Q: What does LDA (VWN) give for CsCl-type CoFe?
A: The magnetic moment is 2.19 μB per atom.
When it is measured, the saturation moment per atom is 2.42 μB (ordered alloy).

Q: What does PBE+U give for Pb2FeNbO6 [Pmm2] (magnetic ordering: ferromagnetic)?
A: The magnetic moment is 0.50 μB per atom.

Task: estimate the DFT-LDA result for LaMnZn2 [P4/mmm] (uniaxial ε_[100] = -3%, ε_⊥ = 0).
Answer: magnetic moment 0.82 μB per atom

Q: What does GGA-PBE give for CoPt2Fe [P4/mmm]?
A: The magnetic moment is 1.40 μB per atom.

Q: What does HSE06 hybrid DFT give for Cr4OS3Br4 [Pmm2]?
A: The magnetic moment is 1.00 μB per atom.

Q: What does r2SCAN meta-GGA give for NaTiMn2F10 [Fdd2]?
A: The magnetic moment is 0.64 μB per atom.

Q: What does PBE+U give for KSrNiO3 [Cmce]?
A: The magnetic moment is 0.00 μB per atom.

Q: What does GGA-PBEsol give for cubic SrVO3 [Pm-3m] (remark: doubtful: the k-mesh, or the interpolation on it, may be too coarse)?
A: The magnetic moment is 0.06 μB per atom.

Task: estimate the GGA-PBEsol result for MnFe3Ni4 [P2/m] (-1.5% biaxial strain in the (001) plane).
Answer: magnetic moment 1.41 μB per atom

Q: What does r2SCAN meta-GGA give for Li2Mn3O6 [P-1]?
A: The magnetic moment is 0.00 μB per atom.

Q: What does HSE06 hybrid DFT give for Cd3MnS4 [Pmm2]?
A: The magnetic moment is 0.00 μB per atom.

Q: What does GGA-PBE give for HfFeCo3Ni3 [P4mm]?
A: The magnetic moment is 0.98 μB per atom.